DFT results

HSE gives a (001)-oriented surface of Ba2Cu2ThS5 [No. 12] (terminated by a half layer of S over BaS, from the bulk band edges) an ionisation energy of 6.40 eV. r²SCAN gives a (201)-oriented surface of CuO [No. 131] (terminated by Cu over O, from the bulk band edges) an ionisation energy of 5.54 eV. In experiments on CuO (monoclinic, C2/c), the ionisation energy is 5.42 eV.